First-principles data

Within GGA-PBEsol, the (10-10) surface plane of InSc2N3 (P-3m1) (film thickness 14.0 Å) is found to have a surface energy σ of 2.92 J/m2.
The (010) surface of HfTiO4 (Pc) (15.0 Å film) was studied in GGA-PBEsol (remark: doubtful: it includes the strain energy of another functional's geometry), where its surface energy σ equals 1.60 J/m2.
Within MACE-MPA-0 (machine-learned potential), the (100) surface plane of CoIrGeSi (P21) (film thickness 9.2 Å) is found to have a surface energy σ of 1.43 J/m2.
Within GGA-PBEsol, the (100) surface plane of ordered Hf0.5Ti0.5Si (Pmn21) (film thickness 7.4 Å) (remark: doubtful: it includes the strain energy of another functional's geometry) is found to have a surface energy σ of 2.12 J/m2.
Within GGA-PBE, the (100) surface plane of Ni2LuB2C (I4/mmm) (film thickness 3.5 Å) is found to have a surface energy σ of 2.14 J/m2.
Within GGA-PBEsol, the (100) surface of RuNi2Al3 (Cmmm) (6.1 Å film) is found to have a surface energy σ of 2.14 J/m2.
The (100) surface plane of BiSrBa (I4/mmm) (film thickness 10.2 Å) was studied in PET-MAD-S 1.6 (machine-learned potential), where its surface energy σ equals 0.39 J/m2.
Within r2SCAN meta-GGA, the (100) surface plane of Pb6S5Se (C2/m) (film thickness 12.8 Å) (remark: doubtful: it includes the strain energy of another functional's geometry) is found to have a surface energy σ of 0.33 J/m2.
Within DFT-LDA, the (110) surface plane of bcc In (film thickness 13.4 Å) (remark: doubtful: it includes the strain energy of another functional's geometry) is found to have a surface energy σ of 0.51 J/m2. Measurements on In (I4/mmm) find a mean surface energy of 0.674 J/m² (high temperature, near melting point).
The (111) surface plane of cubic Ag2O (Pn-3m) (film thickness 5.4 Å) was studied in GGA-PBEsol, where its surface energy σ equals 0.61 J/m2.
The (11-20) surface of CdZnS2 (R3m) (4.0 Å film) was studied in PBE+D3(BJ) (remark: doubtful: it includes the strain energy of another functional's geometry), where its surface energy σ equals 0.46 J/m2.
The (010) surface plane of ordered NiGe0.5Si0.5 (Pmc21) (film thickness 11.3 Å) was studied in GGA-PBEsol, where its surface energy σ equals 2.26 J/m2.